Computed values

beryllium interstitial in amorphous TiN, relaxed from the largest voids, mean over sites / PBEsol on r2SCAN geometries (remark: the same calculation in r2SCAN missed its lab check; a learned potential made the glass; single hops understate the barrier to diffusion) / energy barrier of the most facile single hop: 1.12 eV / solution energy at the easiest hop's saddle against bulk Be: 0.64 eV
tantalum interstitial in amorphous Ta39Al14N47, relaxed from the largest voids, mean over sites / DFT-r2SCAN (remark: this method missed its lab check; a learned potential made the glass; single hops understate the barrier to diffusion) / energy barrier of the most facile single hop: 1.85 eV / solution energy at the easiest hop's saddle against bulk Ta: 3.19 eV
rhenium interstitial in amorphous W39Si23N38, relaxed from the largest voids, mean over sites / RPBE on r2SCAN geometries (remark: the same calculation in r2SCAN missed its lab check; a learned potential made the glass; the glass settled further at some sites; single hops understate the barrier to diffusion) / energy barrier of the most facile single hop: 1.41 eV / solution energy at the easiest hop's saddle against bulk Re: 2.35 eV
phosphorus interstitial in amorphous Hf41Si11N48, relaxed from the largest voids, mean over sites / DFT-r2SCAN (remark: this method missed its lab check; a learned potential made the glass; the electronic state varies in some hops; single hops understate the barrier to diffusion) / energy barrier of the most facile single hop: 1.74 eV / solution energy at the easiest hop's saddle against bulk P: 0.86 eV
indium interstitial in amorphous TiSi, relaxed from the largest voids, mean over sites / DFT-r2SCAN (remark: this method missed its lab check; a learned potential made the glass; other atoms move most in some hops; some hops end in hardly any well; single hops understate the barrier to diffusion) / energy barrier of the most facile single hop: 1.74 eV / solution energy at the easiest hop's saddle against bulk In: 3.19 eV
vanadium interstitial in amorphous WSi2, relaxed from the largest voids, mean over sites / RPBE on r2SCAN geometries (remark: the same calculation in r2SCAN missed its lab check; a learned potential made the glass; single hops understate the barrier to diffusion) / energy barrier of the most facile single hop: 1.30 eV / solution energy at the easiest hop's saddle against bulk V: 0.69 eV
germanium interstitial in amorphous Hf41Si11N48, relaxed from the largest voids, mean over sites / RPBE on r2SCAN geometries (remark: the same calculation in r2SCAN missed its lab check; a learned potential made the glass; single hops understate the barrier to diffusion) / energy barrier of the most facile single hop: 0.83 eV / solution energy at the easiest hop's saddle against bulk Ge: 1.84 eV
silicon interstitial in amorphous Ir45Ta55, relaxed from the largest voids, mean over sites / RPBE on r2SCAN geometries (remark: the same calculation in r2SCAN missed its lab check; a learned potential made the glass; single hops understate the barrier to diffusion) / energy barrier of the most facile single hop: 1.18 eV
tin interstitial in amorphous NbN, relaxed from the largest voids, mean over sites / PBEsol on r2SCAN geometries (remark: the same calculation in r2SCAN missed its lab check; a learned potential made the glass; the glass settled further at some sites; single hops understate the barrier to diffusion) / energy barrier of the most facile single hop: 2.01 eV